Formula	Symmetry	System	Functional	Remark	Result
PdAl	P213	Hf substituting for Pd, 1 in 16	HSE	-	electronic density of states near the Fermi level (within about 0.4 eV) 0.184 states/eV per atom
SrMnCr₂O₈	P3̄, No. 147	-	rVV10+U	not the ground state	max. atomic spin moment ms 4.453 Bohr magnetons
HfZr₂TiSi₈	Amm2, No. 38	Ta_Zr defect, dopant: Ta, 16.7%	HSE03	-	electronic density of states near the Fermi level (within about 0.4 eV) 0.263 states/eV per atom
Ni₂Sn₃	-	(0001)-oriented film, around 12 angstroms thick, outermost tin swapped out for indium	LDA	doubtful	electronic density of states near the Fermi level (within about 0.2 eV) 0.463 states/eV per atom
Mg₄CuZn	I422, No. 97	(100) face, film thickness 9.8 Å	r2SCAN+D3(BJ)	-	E_vac − EF 3.60 eV
RbCo₂Se₂	I4/mmm, No. 139	-	GGA-PBEsol	-	electronic density of states near the Fermi level (within about 0.4 eV) 0.863 states/eV per atom; spin polarization P close to the Fermi level 23.17 %; isotropic shear modulus μ (Hill approximation) 30.25 GPa; Young's modulus (Voigt–Reuss–Hill average) 75.10 GPa; second-order elastic constant C11 104.5 GPa; second-order elastic constant C12 28.71 GPa
SrMg₄Zn	Pmma, No. 51	Ag_Mg defect (next to 6 Mg, 4 Sr and 2 Zn), site fraction 1/16	r²SCAN	-	lattice constant a 8.504 Å; unit-cell parameter b 4.467 Å; c lattice constant 7.940 Å; average nearest-neighbor distance at the 12-coordinate dopant site 3.271 Å; relative change in volume per atom -1.479 %
RhPtNiGa	F4̄3m, No. 216	(110) face, film thickness 4.2 Å	GGA-PBEsol	-	E_surf 1.87 J m-2